DFT results

the isolated neutral Li–Cd diatomic system (lowest electronic state found, head-on collision, by centre-of-mass energy) was studied in scalar-relativistic r²SCAN (remark: not checked against measurements), where its minimum approach distance at an energy of 1 eV equals 2.002 Å, its minimum approach distance at an energy of 3 eV equals 1.687 Å, its minimum approach distance at an energy of 10 eV equals 1.310 Å, its minimum approach distance at an energy of 30 eV equals 1.016 Å, its minimum approach distance at an energy of 100 eV equals 0.740 Å and its minimum approach distance at an energy of 300 eV equals 0.513 Å.